| crystal | space group | system | method | E(ε) − E(0) [meV atom⁻¹] | mean biaxial stress (tension positive) [GPa] |
|---|---|---|---|---|---|
| monoclinic Si2GeSn | Pm | +3% (010) biaxial strain | PET-MAD-S 1.6 (machine-learned potential) | 18.32 | 3.871 |